Computed values

* ordered AlP0.6As0.4 (R3m): MACE-MPA-0 (machine-learned potential) bulk modulus 91 GPa